DFT results

formula; symmetry; functional; formation energy from the elements [eV atom⁻¹]
MoWIr4In2; P4/mmm; PET-OMat-S (machine-learned potential); -0.20
Cs3O4Os; I4/mmm; DFT (PBEsol); -1.38